Computed values

crystal & symmetry & case & method & remark & oxygen-17 hyperfine interaction tensor eigenvalue closest to zero [MHz] & ¹⁷O principal hyperfine coupling constant (middle by magnitude) [MHz] & ¹⁷O HFC principal value Aii (greatest in magnitude) [MHz] & core spin-polarisation contribution to A_iso(¹⁷O) [MHz] \\
\hline
α-quartz SiO2 & P3221 & Hf on Si's site next to Hf on Si's site, charge -1, spin 1/2, about C1 symmetry, nucleus: O with 1 Si at 1.59 Å and 1 Hf at 1.96 Å, 4.62 Å from the atom with the most spin & HSE06 & - & -19.4 & -19.6 & -29.1 & 2.12 \\
β-gallium oxide & - & (Zn_Ga + N_O) complex, charge +3, spin 1/2, on the Ga site with 4 O at a mean 1.84 Å and the O site with 3 Ga at a mean 1.91 Å, about Cs symmetry, nucleus: O with 1 Zn at 1.92 Å and 3 Ga at 1.94 to 2.00 Å, 2.6 Å from the atom with the most spin & HSE06 & - & 1.98 & 2.38 & -10.3 & 3.30 \\
magnesium oxide & - & (B_Mg + B_Mg) complex, charge +1, spin 1/2, about C2 symmetry, nucleus: O with 1 B at 1.43 Å and 4 Mg at 2.01 to 2.41 Å, 1.43 Å from the atom with the most spin, mean of 2 alike & HSE06 & this charge is never the stable one & -11.0 & -11.3 & -46.4 & 8.83 \\
HfO2 & Pca21 & La on Hf's site, charge +2, spin 3/2, about C1 symmetry, nucleus: O with 3 Hf at 2.08 to 2.30 Å and 1 O at 2.26 Å, 2.79 Å from the atom with the most spin & HSE06 & a lower, rearranged state exists; the ground state is unsure; the defect's images may have set the spin's place; the electron may be partly the host's own & 7.88 & 8.54 & -70.1 & 22.4 \\
cubic yttrium oxide & Ia-3, cubic & (H_i + Ca_Y) complex, charge -1, spin 1/2, on the Y site with 6 O at a mean 2.28 Å, about C1 symmetry, nucleus: O with 4 Y at 2.24 to 2.34 Å and 1 H at 2.54 Å, 2.54 Å from the atom with the most spin, mean of 2 alike & HSE06 & this charge is never the stable one & -4.56 & -4.65 & -24.9 & 5.53 \\
α-alumina & R-3c, rhombohedral & (Zn_Al + Hf_Al) complex, charge +1, spin 1/2, about C1 symmetry, nucleus: O with 3 Al at 1.88 to 1.99 Å and 1 Zn at 1.95 Å, with the most spin & HSE06 & HSE06, which gave the structure, may spread the hole too far & 35.3 & 35.4 & -162 & 55.4 \\
anatase titanium dioxide & - & vanadium at the Ti position, charge +2, spin 1/2, about C1 symmetry, nucleus: O with 1 V at 1.79 Å and 2 Ti at 2.08 to 2.10 Å, 2.62 Å from the atom with the most spin & HSE06 & a lower, rearranged state exists & -1.26 & -1.66 & -25.3 & 6.79 \\
rutile germanium dioxide & P42/mnm, tetragonal & W_Ge, charge +1, spin 1/2, about D2h symmetry, nucleus: O with 3 Ge at 1.87 to 1.92 Å, 3.46 Å from the atom with the most spin, mean of 4 alike & HSE06 & - & -4.58 & -5.01 & -7.83 & 0.69 \\
monoclinic zirconia & - & (O_i + Ge_Zr) complex, charge +1, spin 1/2, about C1 symmetry, nucleus: O with 1 Ge at 1.86 Å and 2 Zr at 2.08 to 2.19 Å, 3.33 Å from the atom with the most spin & HSE06 & - & -2.35 & -2.61 & -23.6 & 5.58 \\
HZO & Pc, monoclinic & W_Hf, polar orthorhombic phase, Hf and Zr in alternate (001) planes, charge 0, spin 1, about C1 symmetry, nucleus: O with 1 W at 2.09 Å, 2 Zr at 2.16 to 2.27 Å and 1 Hf at 2.23 Å, 2.09 Å from the atom with the most spin & HSE06 & - & 0.24 & -1.98 & 5.16 & 1.43 \\
zircon-type hafnium silicate & - & (Y_Hf + F_O) complex, charge +1, spin 1/2, about Cs symmetry, nucleus: O with 1 Si at 1.63 Å and 2 Hf at 2.13 to 2.25 Å, 2.72 Å from the atom with the most spin, mean of 2 alike & HSE06 & - & 2.11 & 2.33 & -18.3 & 5.56 \\
rutile SnO2 & P42/mnm & Co on Sn's site, charge 0, spin 1/2, about D2h symmetry, nucleus: O with 1 Co at 1.92 Å and 2 Sn at 2.11 Å, 1.92 Å from the atom with the most spin, mean of 2 alike & HSE06 & - & 0.08 & 19.5 & -25.8 & 0.35 \\